DFT results

Crystal	Symmetry	Method	Remark	Result
C49 ZrSi$_2$(021) on a rhombohedral CsGeI$_3$(11$\bar{2}$0) substrate	-	r2SCAN+rVV10	-	shortest interfacial contact distance 2.46 Å; interface dipole potential step ΔV 0.0486 eV
tetragonal Nb$_3$Si$_2$(111) on a tetragonal Hf$_5$Te$_4$(110) substrate	-	r2SCAN+rVV10	-	work of separation 2.28 J m⁻²; shortest interfacial contact distance 2.65 Å; contact potential difference (CPD) 0.545 eV
GaN/In$_x$Al$_{1-x}$N (x = 0.1875) interface, pseudomorphic on ZnO(0001)	-	HSE06+SOC	-	CBM of In$_{0.1875}$Al$_{0.8125}$N relative to GaN 0.387 eV; computed bandgap of GaN 3.04 eV; computed bandgap of In$_{0.1875}$Al$_{0.8125}$N 3.67 eV
Ag(110)/ML WSSe (Se side down) contact	-	r2SCAN+rVV10 with HSE06 band edges	this method failed a lab check: a barrier's change between two contacts, against spectra	barrier height Φ$_{Bn}$ 0.612 eV; barrier height Φ$_{Bp}$ 1.32 eV
Nb3Te	Pm-3n	DFT (r2SCAN)	-	mean atomic volume 18.3 Å³ per atom
PdSe$_2$/MoTeS van der Waals heterostructure	-	HSE06 with r2SCAN's spin-orbit shift	-	computed bandgap of MoTeS 1.49 eV; computed bandgap of PdSe$_2$ 2.25 eV
rhombohedral LaCuO$_3$(10$\bar{1}$4) on a cubic Ge(110) substrate	-	r2SCAN+rVV10	this method failed a lab check: work of separation	work of separation 2.98 J m⁻²
P-6m2 MoP(0001) on Fm-3m CaF2(111)	-	r2SCAN+rVV10	this method failed a lab check: work of separation	work of separation 0.752 J m⁻²
C2/c BiVO4(010) on Pmc21 AlInN2(010) [wurtzite (10-10)]	-	r2SCAN+rVV10 with HSE06 band edges	-	VBM of BiVO$_4$ relative to AlInN$_2$ -0.155 eV; CBM of BiVO$_4$ relative to AlInN$_2$ 0.469 eV
B2 HoMg(111) on a trigonal SrZn$_2$P$_2$(0001) substrate	-	r2SCAN+rVV10	-	shortest interfacial contact distance 2.60 Å; interface dipole potential step ΔV -1.45 eV
fcc Au(111) on top of cubic Cu$_3$VS$_4$(110)	-	r2SCAN+rVV10 with HSE06 band edges	this method failed a lab check: a barrier's change between two metals on one substrate	barrier height Φ$_{Bn}$ 1.28 eV; barrier height Φ$_{Bp}$ 0.723 eV
scheelite CaWO$_4$(112) on a monoclinic Ta$_2$O$_5$(111) substrate	-	r2SCAN+rVV10	-	work of separation 1.36 J m⁻²; shortest interfacial contact distance 2.12 Å; interface dipole potential step ΔV -0.775 eV
cubic InP(100) on a pyrite-type PtAs$_2$(100) substrate	-	r2SCAN+rVV10	-	work of separation 1.89 J m⁻²; shortest interfacial contact distance 2.26 Å; interface dipole potential step ΔV 0.451 eV
fcc Au(111) on a rhombohedral Bi(0001) substrate	-	r2SCAN+rVV10	-	work of separation 1.11 J m⁻²; shortest interfacial contact distance 2.77 Å; contact potential difference (CPD) 1.09 eV
NbC(100)/ML InSe contact	-	r2SCAN+rVV10 with HSE06 band edges	this method failed a lab check: a barrier's change between two contacts, against spectra	barrier height Φ$_{Bn}$ -0.0138 eV; barrier height Φ$_{Bp}$ 2.43 eV
film of orthorhombic BiVO$_4$(010) on cubic ZnS(110)	-	r2SCAN+rVV10 with HSE06 band edges	-	VBM of BiVO$_4$ relative to ZnS -1.66 eV; CBM of BiVO$_4$ relative to ZnS -1.51 eV